Calculated properties

Within B3LYP-D4/C-PCM, the first transition state in the aqueous cleavage of the Si-O bond of Si(OH)3-OSi(OH)3 (a cluster model of SiO2) by HF (2 further explicit waters, etchant at 1 mol/L, associative path; at this point: Si-F forms and H transfer) is found to have an interatomic distance r(Si-O) for the bond to the departing group of 1.651 Å, an abs(ν_imag) of 173 1/cm, a bond-forming Si–F distance of 2.116 Å and an angle between the forming bond and the leaving-group bond of 83 degrees.
the second intermediate in the aqueous cleavage of the Si-O bond of Si(C(CH3)3)(OH)2-OSiH3 (a cluster model of a low-k film or a silane's monolayer) by HF (3 further explicit waters, etchant at 1 mol/L, associative path; at this point: adduct) was studied in B3LYP-D4/C-PCM, where its interatomic distance r(Si-O) for the bond to the departing group equals 1.975 Å, its d(Si–F) of the new bond equals 1.709 Å and its entering group–reaction centre–leaving group bond angle equals 169 degrees.
the first transition state in the aqueous cleavage of the Si-O bond of Si-OH at a corner of the cube Si8O12, whose other corners bear H (a cluster model of SiO2) by acid hydrolysis with H3O⁺ (3 further explicit waters, etchant at 1 mol/L, associative path; at this point: Si-O forms and 2 H transfers) was studied in B3LYP-D4/C-PCM, where its interatomic distance r(Si-O) for the bond to the departing group equals 1.679 Å, its abs(ν_imag) equals 119 1/cm, its bond-forming Si–O distance equals 2.302 Å and its angle between the forming bond and the leaving-group bond equals 77 degrees.
Within B3LYP-D4/C-PCM, the intermediate in the aqueous cleavage of the Si-O bond of SiH(SiH3)2-OH (a cluster model of silicon) by OH⁻ (3 further explicit waters, etchant at 1 mol/L, associative path; at this point: adduct) is found to have an interatomic distance r(Si-O) for the bond to the departing group of 1.860 Å.
Within B3LYP-D4/C-PCM, the first intermediate in the aqueous cleavage of the Si-O bond of Si(OSi(OH)3)2F-OSi(OH)3 (a cluster model of SiO2) by OH⁻ (3 further explicit waters, etchant at 1 mol/L, associative path; at this point: adduct) is found to have an interatomic distance r(Si-O) for the bond to the departing group of 1.644 Å.
the first intermediate in the aqueous cleavage of the Si-O bond of Si(OH)3-OGe(OH)3 (a cluster model of SiGe's oxide) by H2F3⁻ (3 further explicit waters, etchant at 1 mol/L, associative path; at this point: adduct) was studied in B3LYP-D4/C-PCM, where its interatomic distance r(Si-O) for the bond to the departing group equals 1.770 Å, its d(Si–F) of the new bond equals 1.739 Å and its entering group–reaction centre–leaving group bond angle equals 179 degrees.
Within B3LYP-D4/C-PCM, the second intermediate species formed as H3PO4 splits the silicon–oxygen bond of Si(OH)F2-OSiH3 (a cluster mimicking SiO2) in aqueous solution (1 further explicit water, etchant at 1 mol/L, associative path; at this point: adduct) is found to have an interatomic distance r(Si-O) for the bond to the departing group of 1.902 Å.
Within B3LYP-D4/C-PCM, the fourth transition state in the aqueous cleavage of the Si-O bond of SiF3-OHf(OH)3 (a cluster model of a silicate of Hf) by F⁻ (3 further explicit waters, etchant at 1 mol/L, associative path; at this point: Si-O breaks) is found to have an interatomic distance r(Si-O) for the bond to the departing group of 2.910 Å and an abs(ν_imag) of 77 1/cm.
the intermediate in the aqueous cleavage of the Si-O bond of Si(OH)2-O in the ring Si(OH)2O(SiH2O)2 (a cluster model of strained SiO2) by HF2⁻ with NH4⁺ (3 further explicit waters, etchant at 1 mol/L, its parts already together, associative path; at this point: adduct) was studied in B3LYP-D4/C-PCM, where its interatomic distance r(Si-O) for the bond to the departing group equals 1.669 Å, its d(Si–F) of the new bond equals 1.777 Å and its entering group–reaction centre–leaving group bond angle equals 88 degrees.